Calculated properties

Compound & Symmetry & Case & Theory & Result \\
\hline
monoclinic Ti$_3$Zn$_2$CuGa$_6$ & C2/m, No. 12 & - & DFT (LDA) & calculated VBM–CBM gap 0.00 eV \\
hexagonal Zr$_2$N$_2$Se & P6$_3$/mmc, No. 194 & (0001) biaxial strain, ε$_∥$ = +1%, ε$_⊥$ = 0 & DFT-PBEsol & energy difference ΔE with respect to the unstrained lattice 3.694 meV atom⁻¹; mean in-plane stress (negative in compression) 3.860 GPa \\